Computed values

Crystal, Symmetry, System, Functional, Remark, Surface energy σ [J/m²]
Li2BaSrBi2, P-3m1, "(11-20) surface, 4.9 Å film", DFT-PBEsol, -, 0.56
Ba2Pd6AlSb, R-3m, "(11-20) surface, 13.7 Å film", HISS, doubtful: it includes the strain energy of another functional's geometry, 0.83
Mn5Ir (10-10) surface, P-62m, 7.6 Å thick film, HISS, doubtful: it includes the strain energy of another functional's geometry, 2.25
MgBe2Zn2S5 (11-20) surface, R3m, 3.7 Å thick film, r²SCAN+D3(BJ), doubtful: it includes the strain energy of another functional's geometry, 0.49
BaPdAs, P-6m2, "(11-20) surface, 6.5 Å film", HISS, doubtful: it includes the strain energy of another functional's geometry, 0.82
ZrNb3N4, P-6m2, "(11-20) surface, 4.5 Å film", DFT-r2SCAN, -, 2.61
Sc2ZnAl3 (10-10) surface, P6_3/mmc, 4.6 Å thick film, SG4, doubtful: it includes the strain energy of another functional's geometry, 1.53
Pd3AuCu (001) surface, C2/c, 8.9 Å thick film, LDA (VWN), doubtful: it includes the strain energy of another functional's geometry, 1.72
YCo2AlC (100) surface, Cmcm, 5.7 Å thick film, DFT (LDA), doubtful: it includes the strain energy of another functional's geometry, 2.48
Ni2AuCu8 (001) surface, C2/m, 16.5 Å thick film, r²SCAN+rVV10, doubtful: it includes the strain energy of another functional's geometry, 2.55
Ru2PtAl3, Cmmm, "(100) surface, 8.4 Å film", DFT (LDA), doubtful: it includes the strain energy of another functional's geometry, 2.59
HfGeSe (100) surface, P4/nmm, 11.1 Å thick film, r²SCAN+D3(BJ)-ATM, doubtful: it includes the strain energy of another functional's geometry, 1.47